| Crystal | Case | Functional | Remark | Out-of-plane polar cation-anion offset in cation plane 7 [Å] | Out-of-plane polar cation-anion offset in cation plane 8 [Å] |
|---|---|---|---|---|---|
| short-circuited TiN(111)/Al0.67Sc0.33N(0001)/TiN(111) capacitor with a wurtzite film and Ti-terminated electrodes | 8 cation planes thick, ordered alloy with zigzag chains of the rarer cation, rock-salt TiN strained to fit the film, single domain, with Y in place of all the outermost cations at its top interface, polarized toward the top interface, planes counted from the interface that the polarization points away from | r²SCAN+rVV10 | not checked against measurements; the electrode is strained by up to 5.6%; an interface reacted | 0.51 | -0.72 |